Computed values

With r2SCAN, we obtain for a Ba-for-Sr substitution (BaSr) in ordered Sr0.5Ca0.5Bi3 [#123] (1 of 4 replaced) an a-axis lattice constant of 5.009 Å, a c of 10.12 Å, a mean dopant-site bond length (CN = 12) of 3.644 Å and a volumetric strain based on volume per atom of 0.761 %.

With HISS, we obtain for the (10-10) facet of Ti6PtTe2 [#189] (6.2 Å thick) a vacuum work function of 3.69 eV.

Calculations on a (101) film of PtIn2 (ca. 11 Å thick, outermost indium exchanged for aluminum) with r2SCAN (remark: doubtful) yield a near-Fermi-level density of states (DOS, window half-width ≈ 0.2 eV) of 0.468 states/eV per atom.

Calculations on HfNb3O8 [#166] with HISS yield a near-Fermi-level density of states (DOS, window half-width ≈ 0.4 eV) of 0.391 states/eV per atom.

Calculations on Sr2Pd3AsP2 [Immm] with PBEsol yield a near-Fermi-level density of states (DOS, window half-width ≈ 0.4 eV) of 0.392 states/eV per atom.

With PBEsol, we obtain for the (1 0 0) facet of CaLa2Pd [#62] (11.1 Å thick) a surface energy σ of 0.90 J m⁻².

Calculations on CaMgLa4Se6 [#10] with r2SCAN yield a mean interatomic distance between selenium and its 6 nearest neighbouring atoms of 3.000 Å.

Calculations on neutral H in an interstitial position (H_i) in ordered Ba0.5Sr1.5Zn [#12] (36-atom cell, μi = μi(pure element)) with PET-MAD-S 1.6 (machine-learned potential) yield an E_form of -0.79 eV.